Computed values

- clean Cu(111) vs. amorphous HfO2 with 6.7 OH/nm², initial uptake of methoxo(methyl)bis(methylcyclopentadienyl)hafnium after the inhibitor 3-hexyne (100 Pa; a full layer wherever it stays), precursor pressure of 10 Pa: transition-state theory on optB88-vdW//r2SCAN+rVV10 (no better than guessing on published processes) (remark: r2SCAN+rVV10 missed its lab check on sticking probabilities; first steps on ideal surfaces, not a film's selectivity; one patch of a glass that a learned potential made; the limits are for a further step that takes 1 s or no time; this approach missed its lab check on selectivity; uptake on Cu(111) is rough; uptake on HfO2 may be too low) lower limit of log10 of the uptake-rate ratio Cu(111)/HfO2 at 150 °C -10.3, lower limit of log10 of the uptake-rate ratio Cu(111)/HfO2 at 250 °C -9.7, lower limit of log10 of the uptake-rate ratio Cu(111)/HfO2 at 350 °C -6.5, upper limit of the log10 uptake-rate ratio Cu(111)/HfO2 at 150 °C -1.0, upper limit of the log10 uptake-rate ratio Cu(111)/HfO2 at 250 °C -0.9, upper limit of the log10 uptake-rate ratio Cu(111)/HfO2 at 350 °C -0.9